Simulation summary

oxygen vacancy with 2 incorporated hydrogen atoms near the interface of amorphous Al2O3 on amorphous InGaZnO4, at a depth of 0.4 Å in amorphous Al2O3 from interface 2
functional: HISS
remark: one site in one model; shallow levels aren't counted; the passivant doesn't stay bonded at the defect; includes a wider rearrangement of the stack
equilibrium trap charge state with E_F at E_v of a-InGaZnO4: 4 e
stable charge state with the Fermi level at the conduction band minimum of a-InGaZnO4: 2 e

Al on Ga's site with added F near the interface of amorphous SiO2 on amorphous InGaZnO4 (model 2), 4.1 Å into the amorphous InGaZnO4 from interface 1
functional: HSE06
remark: one site in one model; shallow levels aren't counted; includes a wider rearrangement of the stack
equilibrium trap charge state with E_F at E_v of a-InGaZnO4: 1 e
stable charge state with the Fermi level at the conduction band minimum of a-InGaZnO4: -1 e